| Crystal | Symmetry | Case | Functional | Remark | Result |
|---|---|---|---|---|---|
| (101) surface of α-cristobalite SiO2 with 4.9 chlorine atoms per square nanometer | - | etch step (*O)SiCl3 + Cl2(g) → *OCl + SiCl4(g) (Cl2 breaking the last Si-O back bond; once the site has reacted with 2 HCl), in-plane cell area of 1.63 nm² | HSE06-D3(BJ)//r2SCAN+rVV10 | - | calculated Eg of the thin slab before reaction, surface states included 7.47 eV; position of the slab's highest filled level prior to reaction, with the vacuum level set to zero -8.94 eV; vacuum-aligned LUMO level of the starting slab -1.47 eV; calculated HOMO–LUMO gap of the thin slab after the step (including surface states, any gaseous product removed) 5.54 eV; top of the slab's occupied states relative to vacuum at the end of the step, with any evolved gas removed -8.73 eV; lowest unoccupied energy level of the slab relative to vacuum after the reaction step and removal of any gaseous product -3.20 eV |
| interstitial F at the coincidence interface of Si-terminated CoSi2(111) with β-Si3N4(0001) | - | one solute atom per 0.49 nm², matched at 4:1 surface cells, rotated by 0°, Si3N4 strained by -1.2% and -1.2% | DFT-r2SCAN | not checked against measurements; an idealized interface, with no sites tried inside the Si3N4; depends on the coverage, as the cell is narrow; may not be fully relaxed; the fracture surfaces are metastable; includes a transfer of charge that parted faces wouldn't have | free-surface segregation energy from its most stable form, which pushes one Co off its site into an interstice, in bulk CoSi2 (negative if bound) (solute on the Si3N4 fracture surface) -3.81 eV |
| gas-phase dissociative electron attachment e⁻ + SeMe(OtBu) → SeMe + OtBu⁻ | - | - | ωB97M-V//ωB97X-D3(BJ) | not checked against measurements | thermodynamic threshold (T = 0 K) 0.48 eV |
| oxygen vacancy in amorphous In2O3 | - | number of atoms: 180, sample index: 2 | HISS + transition-state theory with r2SCAN prefactors | a learned potential made the glass; not checked against measurements; corrected for the glass's own relaxation | activation energy Ea for diffusion of the defect with charge +2 between 100 and 400 °C 1.53 eV; log10 of the diffusion pre-exponential factor D0 in cm²/s, charge state +2, 100 to 400 °C -0.4 |
| interstitial H in amorphous In-Ga-Zn-O with an In:Ga:Zn atomic ratio of 1:1:2 | - | number of atoms: 162, sample index: 8 | HSE06 (relaxed in HSE06) + transition-state theory with r2SCAN prefactors | a learned potential made the glass; the activation energy is too high, to judge by measurements | log10 of the diffusion pre-exponential factor D0 in cm²/s, charge state +1, 100 to 400 °C -1.9 |
| reaction PtCl2(CO)2* → PtCl2(CO)* + CO* on Si-terminated PtSi(011) (axes b < a < c) precovered with 15.8 Si per nm² | - | A = 1.58 nm² | optB88-vdW//rev-vdW-DF2 | the same calculation in rev-vdW-DF2 missed its lab check on clean surfaces' barriers; the surface itself rearranges; an adsorbed state may be short-lived; the search may have missed a lower arrangement of the layer; only an estimate, as no saddle converged | energy barrier for the surface reaction from the adsorbed initial state 0.49 eV |
| amorphous Ga2O3 | - | Ga atom (bonded to 4 O; 2.32 Å from the defect) at interstitial H (charge -1; as a hydroxyl; nearest metals Ga at 2.3 Å, Ga at 2.3 Å, Ga at 2.4 Å, Ga at 2.5 Å and Ga at 2.9 Å) | HSE06 on r2SCAN geometries | such values missed their lab check; a learned potential made the glass; metals trap two of the electrons; includes a lasting rearrangement of the glass | ⁷¹Ga quadrupole coupling C_Q (eQV_zz/h) -29.5 MHz |
| cubic Y2O3 | Ia-3 | Ni on Y's site, on the Y site with 6 O neighbours at a mean 2.28 Å, net spin 0 μB at charge +1 and 1 μB at charge 0 | HISS | - | generalised configuration coordinate offset ΔQ between the +1 and 0 charge states 2.99 amu^½ Å; maximum displacement of any atom between the q = +1 and q = 0 geometries 0.40 Å |
| step cyclo[C(CH3)(SiI3)CHCHCHCH]* → cyclo[C(CH3)(SiI2)CHCHCHCH]* + I* on silicon-terminated HfSi(210) (axes b < c < a) | - | - | RPBE//rev-vdW-DF2 | not checked against measurements; an adsorbate has partly split | ΔEr (each adsorbed species calculated separately) -1.63 eV |
| diamond-cubic Ge | Fd-3m | Bi on Ge's site next to C on Ge's site, at the measured lattice, charge 0, spin 1/2, about C3v symmetry, nucleus: Ge with 4 Ge at 2.45 Å, 8.37 Å from the atom with the most spin, mean of 3 alike | DFT-HSE06 | - | Voronoi atomic spin population ρ 0.015 electrons; net s-electron spin within the atom's projector augmented-wave sphere 0.003 electrons; integrated p spin density inside the atomic PAW sphere 0.005 electrons |
| aqueous cleavage of the Si-C bond of Si(OH)2F-CH2SiH3 (a cluster model of SiC or SiCO) by OH⁻ with N(CH3)4⁺ | - | 3 extra explicit H2O, [preassociated etchant] = 1 M, associative mechanism | LC-ωPBE-D3(BJ)/SMD//B3LYP-D4 | this method missed its lab check | effective activation Gibbs energy at 25 °C (maximum rise above the lowest preceding minimum, reactants included) 128.3 kJ/mol; base-10 logarithm of the per-bond Eyring rate in s⁻¹ at 25 °C and a pre-associated etchant concentration of 1 mol L⁻¹ -9.7 |
| the reaction MoO2I2* + Zn* → MoO2I* + ZnI* on Mo(110) precovered with 14.3 Zn per nm² | - | 1.12 nm² cell | r2SCAN+rVV10//rev-vdW-DF2 | the same calculation in rev-vdW-DF2 missed its lab check on clean surfaces' barriers; an adsorbed state may be short-lived; it may split as it lands; no saddle, as the path falls straight to the products | Ea along the proposed path (from separately adsorbed reactants) 0.21 eV |
| hexagonal La2O3 | P-3m1 | vanadium (V, which isn't a vacancy) on La's site, charge +1, spin 1/2, about Cs symmetry, nucleus: La with 7 O at 2.33 to 2.72 Å, 3.4 Å from the atom with the most spin, mean of 2 alike | DD-PBE0 on HSE06 geometries | - | Voronoi atomic spin population ρ 0.000 electrons |
| quartz-type germanium dioxide | - | nearest-neighbor Hf_Ge–H_i pair, charge state +1 | DFT-r2SCAN | - | Bader partial charge q on one oxygen atom lying 0.9 Å from the defect center -1.34 e; Bader partial charge q on one oxygen atom lying 2.3 Å from the defect center -1.24 e; Bader partial charge q on one germanium atom lying 2.6 Å from the defect center 2.50 e; ⟨q_Bader⟩ over 4 O atoms at 2.9 Å from the defect centre -1.26 e; Bader partial charge q on one oxygen atom lying 3.0 Å from the defect center -1.27 e; Bader partial charge q on one oxygen atom lying 3.2 Å from the defect center -1.24 e |
| bare β-Si3N4 (10-10) surface | - | C atom (bonded to 3 H and N; one of 8 alike) of intact adsorbed Hf(NMe2)4, at a coverage of 0.76/nm² | r2SCAN+rVV10 | at best metastable, as a reacted form is lower; a bond of the surface opens | smallest bond length d(C–H) 1.09 Å; longest C-H bond distance 1.10 Å; C–N bond length 1.45 Å; vertical position with respect to the top non-H surface atom prior to adsorption 5.3 Å |
| clean GaP(110) surface | - | reaction Al (adatom) + Ga (top layer) → Al (top layer) + Ga (adatom) (incorporation of an adatom), surface supercell of 1.25 nm² | HSE06-D3(BJ)//r2SCAN+rVV10 | not checked against measurements | E_inc (negative = favorable) -0.72 eV |